Relaxed structures from a DFT study of F at the Σ7 (321)[-111] symmetric tilt grain boundary in fcc Cu

They can include metastable forms and reference structures, such as a clean host or a free molecule. Learned potentials proposed many of the starting structures, and made any amorphous part.

A slab (Cu200F), relaxed in r2SCAN with the first 32 atoms held:
201
Lattice="8.2576 -3.8621 0 8.2576 7.7243 0 0 0 36.37" pbc="T T F"
Cu 4.974 -0.899 16.291
Cu 11.168 -0.899 16.291
Cu 9.103 2.963 16.291
Cu 15.297 2.963 16.291
Cu 6.921 -2.365 17.173
Cu 4.856 1.497 17.173
Cu 11.05 1.497 17.173
Cu 8.985 5.359 17.173
Cu 0.884 0.216 17.443
Cu 7.078 0.216 17.443
Cu 5.014 4.078 17.443
Cu 11.207 4.078 17.443
Cu 2.869 -1.207 17.562
Cu 9.063 -1.207 17.562
Cu 6.998 2.655 17.562
Cu 13.192 2.655 17.562
Cu 5.237 -0.889 18.631
Cu 11.431 -0.889 18.631
Cu 9.366 2.973 18.631
Cu 15.559 2.973 18.631
Cu 3.312 0.571 19.028
Cu 9.506 0.571 19.028
Cu 7.441 4.433 19.028
Cu 13.635 4.433 19.028
Cu 9.502 -2.153 19.629
Cu 7.438 1.709 19.629
Cu 13.631 1.709 19.629
Cu 11.566 5.571 19.629
Cu 7.442 -0.772 19.793
Cu 5.377 3.09 19.793
Cu 11.571 3.09 19.793
Cu 9.506 6.952 19.793
Cu 9.107 -2.839 6.507
Cu 7.043 1.023 6.506
Cu 13.236 1.022 6.507
Cu 11.171 4.885 6.508
Cu 2.881 -0.372 6.9
Cu 9.074 -0.372 6.899
Cu 7.009 3.489 6.899
Cu 13.203 3.489 6.9
Cu 4.946 -1.744 7.309
Cu 2.882 2.119 7.308
Cu 9.075 2.118 7.308
Cu 7.01 5.98 7.309
Cu 6.999 -3.138 7.752
Cu 4.935 0.725 7.752
Cu 11.127 0.725 7.753
Cu 9.063 4.587 7.753
Cu 6.986 -0.689 8.22
Cu 4.921 3.173 8.22
Cu 11.114 3.173 8.22
Cu 9.05 7.035 8.22
Cu 9.056 -2.03 8.761
Cu 6.992 1.832 8.761
Cu 13.185 1.832 8.762
Cu 11.121 5.694 8.762
Cu 2.882 0.461 9.225
Cu 9.075 0.461 9.224
Cu 7.01 4.323 9.224
Cu 13.203 4.323 9.225
Cu 4.952 -0.918 9.694
Cu 11.145 -0.918 9.694
Cu 9.08 2.944 9.694
Cu 15.273 2.944 9.694
Cu 7.013 -2.302 10.17
Cu 4.948 1.561 10.171
Cu 11.141 1.56 10.171
Cu 9.077 5.423 10.171
Cu 0.824 0.167 10.641
Cu 7.017 0.167 10.641
Cu 4.953 4.029 10.642
Cu 11.146 4.029 10.642
Cu 2.892 -1.208 11.129
Cu 9.085 -1.208 11.128
Cu 7.021 2.654 11.129
Cu 13.214 2.654 11.129
Cu 2.893 1.279 11.597
Cu 9.086 1.279 11.597
Cu 7.021 5.141 11.596
Cu 13.215 5.141 11.597
Cu 4.956 -0.093 12.079
Cu 11.149 -0.093 12.08
Cu 9.085 3.769 12.079
Cu 15.278 3.769 12.079
Cu 7.028 -1.477 12.572
Cu 4.964 2.385 12.572
Cu 11.157 2.385 12.573
Cu 9.093 6.247 12.572
Cu 9.088 -2.876 13.032
Cu 7.023 0.986 13.032
Cu 13.216 0.986 13.033
Cu 11.152 4.848 13.033
Cu 2.894 -0.372 13.523
Cu 9.087 -0.372 13.522
Cu 7.023 3.49 13.522
Cu 13.216 3.49 13.523
Cu 4.968 -1.743 13.962
Cu 2.904 2.119 13.963
Cu 9.097 2.12 13.963
Cu 7.033 5.982 13.962
Cu 7.024 -3.117 14.48
Cu 4.96 0.745 14.48
Cu 11.153 0.745 14.481
Cu 9.089 4.607 14.48
Cu 7.05 -0.683 15.019
Cu 4.986 3.18 15.019
Cu 11.18 3.179 15.02
Cu 9.115 7.042 15.019
Cu 9.08 -2.076 15.37
Cu 7.015 1.786 15.37
Cu 13.209 1.786 15.37
Cu 11.145 5.648 15.37
Cu 2.906 0.519 15.898
Cu 9.099 0.519 15.897
Cu 7.035 4.381 15.897
Cu 13.229 4.381 15.898
Cu 7.444 -3.175 20.479
Cu 5.38 0.688 20.478
Cu 11.574 0.688 20.479
Cu 9.509 4.549 20.479
Cu 5.397 -1.772 20.981
Cu 3.333 2.09 20.98
Cu 9.527 2.089 20.979
Cu 7.461 5.951 20.981
Cu 3.298 -0.41 21.387
Cu 9.493 -0.411 21.39
Cu 7.427 3.453 21.385
Cu 13.619 3.451 21.386
Cu 1.249 0.929 21.917
Cu 7.444 0.928 21.915
Cu 5.379 4.789 21.917
Cu 11.571 4.79 21.917
Cu 7.453 -1.519 22.348
Cu 5.388 2.343 22.347
Cu 9.516 6.206 22.345
Cu 11.58 2.341 22.353
Cu 5.369 -0.137 22.867
Cu 11.564 -0.138 22.869
Cu 9.498 3.723 22.867
Cu 15.69 3.723 22.868
Cu 3.312 1.237 23.336
Cu 9.508 1.237 23.334
Cu 7.442 5.096 23.336
Cu 13.634 5.096 23.334
Cu 3.307 -1.245 23.793
Cu 9.503 -1.245 23.796
Cu 7.437 2.616 23.788
Cu 13.628 2.614 23.79
Cu 1.246 0.127 24.29
Cu 7.44 0.128 24.289
Cu 5.374 3.987 24.291
Cu 11.566 3.986 24.29
Cu 7.44 -2.348 24.761
Cu 5.371 1.517 24.761
Cu 11.568 1.509 24.776
Cu 9.502 5.376 24.756
Cu 5.372 -0.974 25.241
Cu 7.434 6.747 25.245
Cu 3.31 2.891 25.256
Cu 9.498 2.887 25.253
Cu 3.308 0.409 25.729
Cu 9.504 0.408 25.721
Cu 7.436 4.259 25.726
Cu 13.629 4.259 25.719
Cu 9.501 -2.069 26.192
Cu 7.43 1.793 26.185
Cu 13.62 1.786 26.19
Cu 11.56 5.653 26.185
Cu 7.436 -0.687 26.67
Cu 5.373 3.172 26.677
Cu 11.56 3.17 26.671
Cu 9.499 7.036 26.669
Cu 7.433 -3.171 27.134
Cu 5.37 0.693 27.134
Cu 9.495 4.561 27.133
Cu 11.555 0.679 27.187
Cu 5.349 -1.807 27.598
Cu 3.284 2.08 27.641
Cu 9.467 2.056 27.637
Cu 7.41 5.92 27.608
Cu 3.28 -0.458 28.129
Cu 9.468 -0.438 28.122
Cu 7.4 3.407 28.149
Cu 13.604 3.402 28.139
Cu 1.231 0.963 28.6
Cu 7.424 0.966 28.609
Cu 5.344 4.806 28.608
Cu 11.547 4.827 28.607
Cu 7.435 -1.515 29.043
Cu 11.555 2.377 29.025
Cu 5.358 2.336 29.052
Cu 9.495 6.221 29.058
Cu 5.379 -0.154 29.453
Cu 9.477 3.739 29.452
Cu 15.692 3.728 29.461
Cu 11.575 -0.179 29.577
Cu 3.343 1.183 29.877
Cu 9.489 1.277 29.931
Cu 7.451 5.128 29.864
Cu 13.659 5.11 29.858
F 10.586 0.34 31.194
